Calculated properties

## hydroxylated monoclinic ZrO2(-111), with 4.5 bridging OH per nm², carrying the product of Ru(C6H6)(chd) → Ru(C6H6)* + chd, reaction Ru(C6H6)* + H2 → Ru(H2)* + C6H6 (with the co-reactant's H-H bond parted), 1.33 nm² periodic slab model
ωB97M-V//r2SCAN+rVV10 results
remark: not checked against measurements; a lower path may exist
activation barrier (from the adsorbed state): 0.79 eV
transition-state energy (relative to the separated reactants): 0.60 eV

## Si0.5Ge0.5(100)-(2×1) slab with one H adsorbed on each atom of the surface dimers, reaction Ge-H* + Si3H8 → Ge-SiH3* + SiH3(SiH3), 1.22 nm² periodic slab model
optB88-vdW//r2SCAN+rVV10 results
remark: r2SCAN+rVV10 missed its lab check on barriers; one random arrangement of the alloy
activation barrier (from the adsorbed state): 2.14 eV
transition-state energy (relative to the separated reactants): 1.55 eV

## TiN(111) + 1 ML O (next-layer N sites) + 1/3 ML H (on O), reaction O-H* + Hf(MeCp)2Me(OMe) → O-Hf(MeCp)2(OMe)* + CH4 (Hf(MeCp)2Me(OMe) = methoxo(methyl)bis(methylcyclopentadienyl)hafnium), 1.62 nm² periodic slab model
r2SCAN+rVV10 results
remark: this method missed its lab check on barriers; a lower path may exist
activation barrier (from the adsorbed state): 1.03 eV
transition-state energy (relative to the separated reactants): -0.27 eV

## bare W(110), reaction CHO2* + H2O → HCOOH + OH* at a full inhibitor layer of HCOOH (bound by HCOOH → CHO2* + ½ H2; 7.4 per nm²), 1.48 nm² cell
RPBE//r2SCAN+rVV10 results
remark: r2SCAN+rVV10 missed its lab check on layers' densities and losses
activation barrier (from the adsorbed state): 0.86 eV
transition-state energy (relative to the separated reactants): 0.69 eV
reaction energy (from the separated reactants to the adsorbed products): 0.58 eV
reaction energy (from the separated reactants to the separated products): 0.55 eV
reaction energy (from the separated reactants to the separated products, with the surface annealed): 0.36 eV
desorption energy of the gaseous product: -0.03 eV

## silicon (100)-(2×1) surface in which every dimer carries one OH group and one hydrogen atom (OH always on the same side of the row), reaction Si-H* + Hf(NEtMe)4 → Si-Hf(NEtMe)3* + HNEtMe (Hf(NEtMe)4 = tetrakis(ethylmethylamido)hafnium), 1.18 nm² periodic slab model
rev-vdW-DF2//r2SCAN+rVV10 results
remark: r2SCAN+rVV10 missed its lab check on barriers; crowded by its periodic images
activation barrier (from the adsorbed state): 0.98 eV
transition-state energy (relative to the separated reactants): -0.16 eV

## low-cristobalite SiO2(101) carrying 4.9 surface-bound NH2 species per nm², reaction N-H* + Ru(tmm)(CO)3 → N-Ru(CO)3(tmm·H)* (Ru(tmm)(CO)3 = tricarbonyl(trimethylenemethane)ruthenium), 1.63 nm² periodic slab model
r2SCAN+rVV10 results
remark: this method missed its lab check on barriers; a lower path may exist; the slab has a lower form; the surface is metastable, as it has a lower form
activation barrier (from the adsorbed state): 1.11 eV
transition-state energy (relative to the separated reactants): 0.54 eV

## clean (111) facet of Cu, reaction Al(iBu)3 → Al(iBu)2* + iBu* (Al(iBu)3 = triisobutylaluminium), 1.48 nm² periodic slab model
rev-vdW-DF2//r2SCAN+rVV10 results
remark: r2SCAN+rVV10 missed its lab check on barriers
activation barrier (from the adsorbed state): 0.18 eV
transition-state energy (relative to the separated reactants): -1.17 eV

## a-HfO2 with a surface OH coverage of 6.7 per nm², reaction C3H4F3S* → C3H3F3 + S* + H* at a full inhibitor layer of CF3C2H4SH (bound by CF3C2H4SH + OH* → C3H4SF3* + H2O; 3.3 per nm²), 1.19 nm² periodic slab model
rev-vdW-DF2//r2SCAN+rVV10 results
remark: r2SCAN+rVV10 missed its lab check on layers' densities and losses; one patch of a glass that a learned potential made
activation barrier: 1.86 eV
reaction energy (to the adsorbed products): 1.36 eV
reaction energy (to the separated products): 1.90 eV
desorption energy of the gaseous product: 0.54 eV